Formula	Case	Method	Result
cuprostibite (dicopper antimonide)	substitutional Au impurity at the Cu site (9-fold site), 1 out of 16	RPBE	density of states within about 0.4 eV of the Fermi level 0.293 states/eV per atom
ferroelectric lithium metaniobate (11-20) surface	5.1 Å thick	optB88-vdW	ionization potential 6.59 eV